Calculated properties

## Mn2GeS4 (I-42m)
PBEsol results
energy of formation: -0.47 eV/atom

## Lu2ZrN3 (P-3m1, No. 164)
HSE06 results
density of states within about 0.2 eV of the Fermi level: 0.145 states/eV per atom
shear modulus (Hill average): 166.9 GPa
Young's modulus (Hill average): 397.5 GPa
elastic constant C11: 435.9 GPa
elastic constant C12: 103.1 GPa
elastic constant C13: 104.3 GPa

## MgCd2ZnS4 (R3m, No. 160)
PBEsol results
remark: without LO-TO splitting
top optical phonon: 370 cm-1

## Ni6SiSb (P4/mmm, No. 123)
PET-OMat-S (machine-learned potential) results
bulk modulus: 184 GPa